We ran DFT (PBEsol) on randomly placed Sn atoms on Al sites in RuAl [Pm-3m] (6.1 per 100 lattice sites, or 12% of the Al sites) and found that its typical nearest-neighbour Sn–Sn separation is 3.84 Å, its typical nearest-neighbor distance from Sn to Al is 3.01 Å, its typical nearest-neighbor distance from Sn to Ru is 2.62 Å, its typical nearest-neighbour Al–Al separation is 2.96 Å, its typical nearest-neighbor distance from Al to Ru is 2.57 Å and its typical nearest-neighbour Ru–Ru separation is 2.96 Å.